DFT results

Compound, Symmetry, System, Method, Remark, ⁸⁷Sr quadrupolar coupling constant C_Q [MHz]
tetragonal TiSrO₃, I4/mcm, "Ti-site vacancy (V_Ti), charge -1, spin 1/2, about C1 symmetry, nucleus: Sr with 12 O at 2.50 to 2.94 Å, 2.5 Å from the atom with the most spin", DD-PBE0 on HSE06 geometries, "this charge is never the stable one; the state is in doubt; some of the distortion may be the host's own; the sign means little, as η is near 1", -21.8